DFT results

Within r²SCAN+rVV10, Sc3PbC (space group P4/mmm) (-1.5% biaxial strain in the (001) plane, indexed on the ordered cell) is found to have a density of states N(E) averaged over approximately EF ± 0.4 eV of 0.439 states/eV per atom. AgGaSeTe (space group Cm) was studied in LDA, where its calculated electronic band gap equals 0.0 eV. Within LDA, CSi3 (space group R3m) (remark: doubtful: it includes the strain energy of another functional's geometry) is found to have an E_f of 0.3 eV atom⁻¹. Within MACE-MPA-0 (machine-learned potential), Ni3Bi4 (space group C2/m) is found to have a VRH shear modulus G of 22.88 GPa, a VRH-averaged elastic modulus E of 62.42 GPa, a Voigt-Reuss-Hill Poisson ratio ν_VRH of 0.364, a speed of sound (longitudinal, polycrystalline) of 3.095 km/s, a transverse elastic wave velocity in the polycrystal of 1.433 km/s and a Debye temperature from elastic constants of 172.7 K.